Simulation summary

PBEsol predicts that wurtzite-structure GaN with 33.3% of its cation sites occupied by Er (zero pressure, one Ga32Er16N48 SQS, single-domain state) (remark: the same calculation in r2SCAN+rVV10 missed its lab check) has a piezo coefficient d33 of 16.3 pm/V, a piezo coefficient d31 of -6.9 pm/V, a piezo coefficient d15 of -5.0 pm/V and an effective thin-film piezoelectric constant d33,f, clamped in plane, along c of 8.66 pm/V. HSE06 predicts that a vacancy of In in InGaZnO4 in P2/m (Ga and Zn ordered in rows, charge -1, spin 1, on the In site with 6 O at a mean 2.19 Å, about C2h symmetry, nucleus: In with 6 O at 2.12 to 2.28 Å, 3.98 Å from the atom with the most spin, mean of 2 alike) (remark: this charge is never the stable one) has a NQCC of ¹¹⁵In of -135 MHz, a nuclear quadrupole coupling asymmetry η of 0.46 and an integrated spin magnetization in the atom's Voronoi volume of 0.000 electrons. B2GP-PLYP-D3(BJ)//ωB97X-D3(BJ) predicts that the gas-phase dissociative ionization e⁻ + InCl2(OPh) → InCl(OPh) + Cl⁺ + 2 e⁻ (remark: not checked against measurements) has a 0 K thermochemical limit for the reaction of 16.47 eV. rev-vdW-DF2 gives the reaction HCOOH* → HCOO* + H* on Ir(111) precovered with 11.6 F per nm² (1.03 nm² cell) (remark: the barrier may be too high, as the path starts above the reactants' lowest state) a d(O–H) at the transition state for the bond being cleaved of 1.29 Å, an imaginary frequency of the transition state (magnitude, rigid slab) of 1217 cm-1, a net QTAIM charge on the adsorbate in the transition state of 0.01 e and a zero-point energy contribution to the forward activation barrier of -0.20 eV. r²SCAN+rVV10 gives the reaction O-[C3H9Si]* + Hf(OtBu)4 → O-Hf(OtBu)3* + [C3H9Si]OtBu (Hf(OtBu)4 = tetrakis(tert-butoxo)hafnium) at a full inhibitor layer of (dimethylamino)trimethylsilane (bound by SiMe3(NMe2) + H* → SiC3H9* + C2H7N; 2.5 per nm²) on amorphous HfO2 with 6.7 OH per nm² (1.19 nm² cell) (remark: not checked against measurements; one patch of a glass that a learned potential made) a transition-state energy referenced to the reactants at infinite separation of 1.08 eV, an energy change of reaction from isolated reactants to adsorbed products of -0.49 eV and a net reaction energy with reactants and products at infinite separation of -0.38 eV. HISS predicts that amorphous indium gallium zinc oxide (In:Ga:Zn = 3:1:2 in atomic ratio) with interstitial oxygen (at a site where it rests at charge 0 as a peroxide ion, with O bonded to Ga at 1.92 Å, Zn at 1.98 Å, and O bonded to Ga at 2.02 Å, Ga at 2.09 Å, Fermi level at the conduction band minimum, against ½O2) (remark: a learned potential made the glass; not checked against measurements, and a related check on crystals missed; one site in one model) has a charged-state formation energy (q = 0) of 0.79 eV and a charged-state formation energy (q = -2) of -1.08 eV. r²SCAN+rVV10 gives HfCl4 on fluorinated monoclinic ZrO2(001) with F_br at 7.5 nm⁻² (not dissociated, surface concentration 0.93E14 cm-2) a total Bader charge summed over the adsorbate atoms, net of nuclear charge of 0.04 e and a vacuum level shift ΔE_vac due to adsorption of 0.74 eV. r²SCAN+rVV10 predicts that layered hexagonal (held flat) AlN with La on 16.7% of the cation sites (clamped to the wurtzite phase's (0001) plane at +3% biaxial strain, one quasi-random Al40La8N48 cell) (remark: not checked against measurements) has a lattice constant a of 3.343 Å and a lattice constant c of 4.771 Å. r²SCAN molecular dynamics predicts that one impact of a neutral 25 eV He atom on MoS2 in the monolayer limit (incident along the normal, on a line that passes 1.44 Å from S at the top and 1.89 Å from S at the top, slab at 0 K) (remark: one trajectory, not a mean) has a projectile–Mo distance of closest approach of 1.67 Å, a projectile–S distance of closest approach of 1.52 Å, a largest kinetic energy acquired by a recoiling S atom of the target of 0.26 eV and a largest kinetic energy acquired by a recoiling Mo atom of the target of 0.07 eV. ωB97M-V/SMD//B3LYP-D4 with 12 explicit outer waters predicts that [InCl(H2O)5]2+ = [InCl(OH)(H2O)4]+ + H+ (aqueous) (remark: this method missed its lab check; the method's mean absolute error on like measurements is 1.6 log units) has a negative base-10 logarithm of the acid dissociation constant at 25 °C of 3.9 and a standard Gibbs free energy of reaction at 25 °C of 22.0 kJ/mol. r²SCAN gives N_{O}-H_{i} in rutile germania (energetically preferred configuration in each charge state) (remark: not checked against measurements) an Ω_rel for q = +1 with EF at the valence-band maximum of 5.1 Å3 and a defect relaxation volume in charge state +1 at EF = E_CBM of 13.3 Å3. HSE06+rVV10 on r²SCAN+rVV10 geometries gives one Ru atom on free-standing graphene with a single C vacancy whose 3 rim atoms are replaced by N (remark: not checked against measurements) an Eb for penetration through the sheet, from the landing site of 3.44 eV. ωB97X-D3(BJ) predicts that gaseous AsS2⁺ (singlet, rearranged, cation of: arsenic disulfide) has a harmonic wavenumber of normal mode 1 of 3 in order of increasing frequency of 388 cm-1, a harmonic wavenumber of normal mode 2 of 3 in order of increasing frequency of 407 cm-1 and a harmonic wavenumber of normal mode 3 of 3 in order of increasing frequency of 611 cm-1. r²SCAN+rVV10 predicts that the reaction OH* + AcOH → OAc* + H2O (AcOH = acetic acid) on amorphous SiO2 with 4.1×10¹⁴ OH/cm² (surface cell area 1.45 nm²) (remark: one patch of a glass that a learned potential made; the slab has a lower form) has a d_Si-O (new bond, product state) of 1.66 Å. r²SCAN+rVV10 with HSE06 band edges predicts that a Co_{i} center in wurtzite cadmium sulphide (remark: a lower state may be missing; a further charge may be stable) has a highest thermodynamically stable charge state of 2 e and a lowest charge state that is stable of 0.00 e. PBEsol on r²SCAN geometries predicts that slip by 1/2[1-10] on (110) in AlAs in F-43m (remark: not checked against measurements) has an unstable stacking fault energy γ_usf with relaxation only normal to the slip plane of 1350 mJ/m². scalar-relativistic Hartree-Fock gives an isolated neutral K–Tc atom pair (pair energy minus the sum of the isolated-atom energies, lowest state found) (remark: not checked against measurements) an E_int at R = 0.25 Å of 8698.4 eV, an E_int at R = 0.3 Å of 5773.1 eV, an E_int at R = 0.35 Å of 3996.3 eV, an E_int at R = 0.4 Å of 2768.3 eV, an E_int at R = 0.45 Å of 1985.5 eV and an E_int at R = 0.5 Å of 1466.5 eV. r²SCAN-D4//ωB97X-D3(BJ) predicts that the reactant complex of the gas-phase reaction HfCpCl3 + cyclo[NHSiH2NHSiH2] → Hf(cyclo[NSiH2NHSiH2])Cl3 + CpH (singlet; second reactant: a molecular model of a silazane ring of two Si; surface modeled: silicon nitride) (remark: not checked against measurements; a structure keeps a stray imaginary mode) has a ΔH_298 with respect to the isolated reactants of -44.9 kJ/mol. RPBE-D3//r²SCAN+rVV10 predicts that HfCp(NMe2)3 adsorbed on bare rutile SnO2(110) (not dissociated, surface concentration 0.78E14 cm-2) (remark: not checked against measurements; partly dissociated, with a bond stretched by over 18%; electrons probably enter the slab's conduction band, so it's sensitive to the cell and method; a lower structure may have been missed; depends on the slab's thickness; at best metastable, as a reacted form is lower in r2SCAN+rVV10) has a binding energy to the surface (negative if bound) of -2.50 eV. rev-vdW-DF2//r²SCAN+rVV10 gives bis(ethylcyclopentadienyl)ruthenium adsorbed on a full inhibitor layer of (dimethylamino)trimethylsilane (bound by SiMe3(NMe2) + H* → SiC3H9* + C2H7N; 2.7 per nm²) on amorphous Al2O3 with 7.2×10¹⁴ OH/cm² (surface cell area 1.11 nm²) (remark: not checked against measurements; one patch of a glass that a learned potential made; the slab has a lower form) an E_ads of the molecule (negative = bound) of -0.71 eV. r²SCAN+rVV10 gives a free-standing (100) film of 6 cation layers cut from rutile (P42/mnm) TiO2 (in-plane lattice relaxed, with areas as cut, bare) (remark: not checked against measurements) a lower principal in-plane strain from the bulk's lattice (positive if tensile) of -0.75 %, a higher principal in-plane strain from the bulk's lattice (positive if tensile) of 2.27 % and an energy gained by relaxing the in-plane lattice of 6.3 meV per cation. optB88-vdW//rev-vdW-DF2 gives tmeda adsorbed on Al/Co-terminated CoAl(110) (tmeda: tetramethylethylenediamine) (remark: the same calculation in rev-vdW-DF2 missed its lab check) a ΔE_ads (negative for stable adsorption) of -1.49 eV and a formation energy relative to CH4(g), NH3(g) and H2(g) of 4.22 eV. r²SCAN+rVV10 gives a surface Ru atom (bonded to 9 Ru, and to O and Al of the adsorbate; level with the adsorbate-free surface's top heavy atom) beside intact adsorbed AlMe2(OiPr) on clean Ru(0001) (coverage = 0.99/nm2) (remark: at best metastable, as a reacted form is lower) a shortest Ru–Ru bond of 2.58 Å, a d_max(Ru–Ru) of 2.85 Å, an interatomic distance of the Ru-O bond (substrate to adsorbate) of 2.19 Å and an interatomic distance of the Ru-Al bond (substrate to adsorbate) of 2.62 Å. HSE06 gives a missing O atom near the interface of Al2O3 on In0.5Ga0.5As(001) terminated by cations (4.5 Å into the amorphous Al2O3 from interface 2, the lower cation-terminated (001) face of In0.5Ga0.5As against Al2O3, at a site bonded to 3 Al) (remark: one site in one model; one charge is only metastable; a lower structure may be missing; this method missed its lab check) an energy of the +2/+1 transition level relative to the valence-band edge of In0.5Ga0.5As of 2.00 eV, an energy from the +2/+1 defect transition level up to the In0.5Ga0.5As CBM of -1.48 eV, a thermodynamic charge-state transition energy (+2/+1) measured from the valence band top of amorphous Al2O3 of 4.12 eV, an Ec − E(+2/+1), amorphous Al2O3 of 1.31 eV, an energy of the +2/0 transition level relative to the valence-band edge of In0.5Ga0.5As of 1.98 eV and an energy from the +2/0 defect transition level up to the In0.5Ga0.5As CBM of -1.46 eV. TASK on r²SCAN geometries gives the (0001) I2 intrinsic stacking fault in ZnO (zinc oxide) in P6_3mc, hexagonal (ε∥ = +2% (biaxial, in-plane, tension positive), repeat distance 51 Å) (remark: not checked against measurements) a theoretical band-gap shrinkage of 0.148 eV, a ΔEv relative to the perfect crystal of 0.085 eV and a conduction band minimum relative to that of the pristine bulk of -0.063 eV. B3LYP-D4/C-PCM predicts that the aqueous cleavage of the Si-P bond of SiH2(OH)-PH2 (a cluster model of phosphorus-doped silicon) by HF2⁻ (3 extra explicit H2O, [etchant] = 1 M, associative pathway) (remark: this method missed its lab check; rough, as its top isn't a saddle) has a free energy difference at 25 °C between the two points that fix the ωB97M-V barrier (upper minus lower) of 51.6 kJ/mol. r²SCAN gives the fcc Cu Σ5(310)[001] symmetric tilt grain boundary with substitutional Pb (coverage of 1 Pb per 0.20 nm² of grain boundary, loaded in tension perpendicular to the boundary at 0 K without Poisson contraction, 40-site bicrystal supercell with a smallest lateral dimension of 3.6 Å and boundaries separated by 12 Å, strain referenced to the pristine bicrystal's length) a distance between the Cu-Cu neighbours that the load stretches most (at 0% strain) of 2.51 Å and a radius of the largest cavity at a strain of 0%, from its centre to the nearest nucleus of 2.0 Å. HSE06 predicts that H interstitial in a stack of monoclinic HfO2(001) between two TaN(001) electrodes (in m-HfO2, 8.6 Å from the electrode surface plane at interface 1, areal density 7.5×10¹³ cm⁻²) (remark: one site in one model; another charge is nearly as low) has a defect-to-electrode electron transfer (Bader charge analysis) of 0.06, a nearest-neighbor distance of the H atom, to Hf of 2.04 Å and a hydrogen Bader charge of -0.59 e. PBEsol + a wind-force scattering model gives the jump of one matrix silicon atom into an adjacent vacant silicon site in ZrSi2 (zirconium disilicide) in Cmcm, orthorhombic (diffusion step of 3.47 Å between Si sites, from 4c (closest atom Si, 2.39 Å away) to 4c (closest atom Si, 2.60 Å away), displacement 0, 0.2, -0.5 in lattice coordinates) (remark: the same calculation in r2SCAN missed its lab check; the scattering model may not suit this case; its sign is often wrong in transition metals) a K (= Z*w·ρ, j ∥ jump direction, negative along the electron flow) of -26 μΩ-cm. PBEsol predicts that Pca21-phase ZrO2 with lanthanum on 6.25% of its cation sites, 1.56% of its O sites vacant to compensate and a further 1.56% vacant without compensation (σ = 0, Zr30La2O62 SQS (one configuration), homogeneous P reversal through Pbcm, O anions traversing the metal planes) (remark: not checked against measurements; an electronic state is unsure; a structure wasn't relaxed in its final electronic state; sensitive to the k-mesh or electronic state) has a polarization switching barrier of 113.8 meV per formula unit and a ΔE(reversed − initial), same dopant site occupancy of -0.1 meV per formula unit. RPBE//r²SCAN+rVV10 gives the etch step *PtCl3 + *Cl → PtCl4(g) (the Pt is an adatom, and takes Cl from the terrace) on Pt(111) with 5.6 Cl per nm² on its terrace (1.07 nm² cell) (remark: not checked against measurements; its electronic state is in doubt) an E_rxn to the adsorbed product state of 0.42 eV and a ΔEr to the lowest-energy adsorbed product found of 0.38 eV. r²SCAN gives an In atom (bonded to 5 O at 2.08 to 2.35 Å) in amorphous In-Ga-Zn oxide (In:Ga:Zn = 1:1:2) (defect-free, quenched sample 4) (remark: such values missed their lab check, which had only other elements; a learned potential made the glass) a quadrupole coupling constant C_Q of ¹¹⁵In of -245 MHz and an asymmetry parameter of the nuclear quadrupole interaction of 0.54.